Calculated properties

According to r2SCAN+DMFT at 600 K with J = 0.2 eV and a fixed double counting, paramagnetic, with an assumed rate for phonons, Mn3Co4Al [I4/mmm, No. 139] (j: 0.2, double counting: fixed, bands: r2scan, kelvin: 600) (remark: with mostly assumed scattering) has a paramagnet's resistivity at 600 K by DMFT of 57 μΩ cm. At the r2SCAN+DMFT at 600 K with J = 1.1 eV and a fixed double counting, paramagnetic, with an assumed rate for phonons level, Fe4RhGe [P4/mmm, No. 123] (j: 1.1, double counting: fixed, bands: r2scan, kelvin: 600) shows a paramagnet's resistivity at 600 K by DMFT of 141 μΩ cm and a paramagnet's Seebeck coefficient at 600 K by DMFT of 6 μV/K. According to r2SCAN+DMFT at 600 K with J = 1.4 eV and a fixed double counting, paramagnetic, with an assumed rate for phonons, Y2Ti2Co15 [R-3m, No. 166] (j: 1.4, double counting: fixed, bands: r2scan, kelvin: 600) has a paramagnet's resistivity at 600 K by DMFT of 95.5 μΩ cm. According to r2SCAN+DMFT at 600 K with J = 0.5 eV and a fixed double counting, paramagnetic, with an assumed rate for phonons, B2 MnZn [Pm-3m, No. 221] (j: 0.5, double counting: fixed, bands: r2scan, kelvin: 600) has a paramagnet's resistivity at 600 K by DMFT of 184 μΩ cm and a paramagnet's Seebeck coefficient at 600 K by DMFT of -1 μV/K. At the r2SCAN+DMFT at 600 K with a fixed double counting, paramagnetic, with an assumed rate for phonons level, MnNiSi2 [P21] shows a paramagnet's resistivity at 600 K by DMFT of 227 μΩ cm. According to r2SCAN+DMFT at 600 K with U = 6.3 eV, J = 0.4 eV and a fixed double counting, paramagnetic, with an assumed rate for phonons, Fe2Be [I4/mcm, No. 140] (u: 6.3, j: 0.4, double counting: fixed, bands: r2scan, kelvin: 600) (remark: with mostly assumed scattering) has a paramagnet's resistivity at 600 K by DMFT of 53 μΩ cm. According to r2SCAN+DMFT at 600 K with J = 0.9 eV and a fixed double counting, paramagnetic, with an assumed rate for phonons, TaMn3 [Fm-3m, No. 225] (j: 0.9, double counting: fixed, bands: r2scan, kelvin: 600) has a paramagnet's resistivity at 600 K by DMFT of 96 μΩ cm and a paramagnet's Seebeck coefficient at 600 K by DMFT of 9 μV/K. At the r2SCAN+DMFT at 600 K with a fixed double counting, paramagnetic, with an assumed rate for phonons level, ZrFeAl [Amm2] shows a paramagnet's resistivity at 600 K by DMFT of 124 μΩ cm. At the r2SCAN+DMFT at 600 K with a fixed double counting, paramagnetic, with an assumed rate for phonons level, HfMn2Ga5 [I4/mmm, No. 139] shows a paramagnet's resistivity at 600 K by DMFT of 158 μΩ cm and a paramagnet's Seebeck coefficient at 600 K by DMFT of -1 μV/K. At the r2SCAN+DMFT at 600 K with a fixed double counting, paramagnetic, with an assumed rate for phonons level, Fe5Ga [Cmmm] shows a paramagnet's resistivity at 600 K by DMFT of 115 μΩ cm and a paramagnet's Seebeck coefficient at 600 K by DMFT of 6 μV/K. At the r2SCAN+DMFT at 600 K with a fixed double counting, paramagnetic, with an assumed rate for phonons level, MnFeB2 [Pmc21, No. 26] (double counting: fixed, bands: r2scan, kelvin: 600) shows a paramagnet's resistivity at 600 K by DMFT of 99 μΩ cm. According to r2SCAN+DMFT at 600 K with a fixed double counting, paramagnetic, with an assumed rate for phonons, Fe3Mo5N8 [C2/m, No. 12] (double counting: fixed, bands: r2scan, kelvin: 600) has a paramagnet's resistivity at 600 K by DMFT of 212 μΩ cm and a paramagnet's Seebeck coefficient at 600 K by DMFT of 8.3 μV/K. According to PBEsol+DMFT at 600 K with a fixed double counting, paramagnetic, with an assumed rate for phonons, Gd2Mn2Si2C [C2/m, No. 12] (double counting: fixed, bands: pbesol, kelvin: 600) has a paramagnet's resistivity at 600 K by DMFT of 212 μΩ cm and a paramagnet's Seebeck coefficient at 600 K by DMFT of -11 μV/K. According to r2SCAN+DMFT at 600 K with a fixed double counting, paramagnetic, with an assumed rate for phonons, Mn3FeRh2As3 [Amm2] has a paramagnet's resistivity at 600 K by DMFT of 215 μΩ cm and a paramagnet's Seebeck coefficient at 600 K by DMFT of -10 μV/K. According to r2SCAN+DMFT at 600 K with J = 0.55 eV and a fixed double counting, paramagnetic, with an assumed rate for phonons, Heusler Ni2MnSb [Fm-3m] (j: 0.55, double counting: fixed, bands: r2scan, kelvin: 600) has a paramagnet's resistivity at 600 K by DMFT of 132 μΩ cm and a paramagnet's Seebeck coefficient at 600 K by DMFT of 16.5 μV/K. At the r2SCAN+DMFT at 600 K with a fixed double counting, paramagnetic, with an assumed rate for phonons level, TiNiSi-type MnNiSi shows a paramagnet's resistivity at 600 K by DMFT of 200 μΩ cm and a paramagnet's Seebeck coefficient at 600 K by DMFT of 2 μV/K.